h-BN [P63/mmc], C on B's site, at the measured lattice, charge 0, spin 1/2, about C3v symmetry, nucleus: N with 3 B at 1.44 to 1.45 Å, 2.89 Å from the atom with the most spin, mean of 3 alike | DD-PBE0 on HSE06 geometries | a_iso(¹⁴N): 0.08 MHz | ¹⁴N dipolar HFCC A_dip (A∥ = A_iso + 2A_dip): 0.67 MHz | CQ(¹⁴N): -0.19 MHz | integrated spin magnetization in the atom's Voronoi volume: 0.012 electrons
hydroxylated wurtzite ZnO(0001), with 5.6 bridging OH per nm², band of the Mo-O stretch of OH bonded to Mo and Zn (mixed with the skeletal bend at Zn bonded to four O; bend of OH bonded to three Zn; one mode per cell) at the reacting site after the step O-H* + MoO2Cl2 → O-MoO2Cl* + HCl, 1.1 nm² cell | r2SCAN+rVV10 (remark: not checked against measurements; the slab has an unscreened polarization field; the product may have lower forms) | surface-normal component of the infrared intensity per cell: 0.0 km/mol